## substrate-free HfO2 film 6 cation layers thick, cut parallel to the (100) plane of the non-polar Pbcn crystal, indexed on a 4.9 × 5.7 × 5.2 Å cell, at +1.5% biaxial strain, bare
r2SCAN+rVV10 results
remark: not checked against measurements; the k-mesh can miss a band edge
bulk-referenced electron affinity (average of the two surfaces): 2.97 eV

## free-standing (-111) slab of monoclinic (P21/c) Hf0.5Zr0.5O2 with 5 cation layers, Hf and Zr in alternate planes, with 1 × (O added as a peroxide) on each face per 44 Å² cell
one-shot HSE06 on r2SCAN+rVV10 orbitals and geometries results
remark: not checked against measurements; the k-mesh can miss a band edge
electron affinity χ referenced to the bulk CBM on the side with the higher vacuum level: 2.71 eV
EA (bulk band edge, lower-vacuum-level surface): 2.68 eV